formula; space group; case; method; result
Tl2SeBr4; I4/mmm, #139; -; HSEsol, of the electrons alone, at long wavelengths; "optical anisotropy Δn 0.298; optical refractive index 2.154"
CsTlHg2Se4; I222; (010) surface; DFT-r2SCAN; ionization energy 5.90 eV
CdP4; P4_12_12, #92; -; r2SCAN+rVV10; net magnetization 0.00 Bohr magnetons per atom
Ta4Ni2N; Fd-3m, #227; -; DFT-r2SCAN; cell volume per atom 13.7 Å^3/atom